First-principles data

Calculations on Rh_3 on the α-cristobalite SiO2(101) surface, surface F concentration 4.9 nm⁻² with r2SCAN+rVV10 (remark: this method missed its lab check; reactions weren't searched for, so a lower one may exist) yield an energy of a form that breaks surface bonds, relative to the lowest intact form of -0.60 eV. With r2SCAN+rVV10, we obtain for Bi_3 on H-terminated Si(100)-(2×1), one H per dimer atom (remark: this method missed its lab check; reactions weren't searched for, so a lower one may exist) an energy of a form that breaks surface bonds, relative to the lowest intact form of -0.56 eV.